| formula | symmetry | theory | result |
|---|---|---|---|
| cubic Ba2UMoO6 | Fm-3m | r²SCAN+U shifted to the HSE06 gap | refractive index n (λ → ∞) 2.25; electronic contribution to the dielectric constant 5.05; real part of the complex refractive index at 589 nm 2.40; direct optical absorption onset E_onset at 1 μm⁻¹ 2.53 eV; calculated E_onset − Eg 0.45 eV; direct optical absorption onset E_onset at 10 μm⁻¹ 2.97 eV |
| monoclinic C10H12CdN10O4S2 | P2_1/c | r²SCAN+rVV10 shifted to the HSE06 gap | refractive index n (λ → ∞) 1.71; electronic contribution to the dielectric constant 2.94; real part of the complex refractive index at 589 nm 1.74; Δn(λ → ∞) 0.234; double refraction for 589 nm light 0.256; Vd 36 |
| monoclinic KH3Se2O8 | P2_1/c | r²SCAN shifted to the HSE06 gap | refractive index n (λ → ∞) 1.59; electronic contribution to the dielectric constant 2.53; real part of the complex refractive index at 589 nm 1.61; Δn(λ → ∞) 0.062; double refraction for 589 nm light 0.064; Vd 56 |
| GdInTe2 | R-3m | r²SCAN+rVV10 shifted to the HSE06 gap | refractive index n (λ → ∞) 3.35; electronic contribution to the dielectric constant 11.2; real part of the complex refractive index at 589 nm 3.98; Δn(λ → ∞) 0.194; double refraction for 589 nm light 0.216; direct optical absorption onset E_onset at 1 μm⁻¹ 1.24 eV |